Simulation summary

Compound  Symmetry  Theory  Nearest neighbours (H–Br) [Å]  Nearest neighbours (Os–Br) [Å]  Nearest neighbours (Cs–Br) [Å]
CsOsHBr6  P-1  r²SCAN+rVV10  1.71  2.47  3.70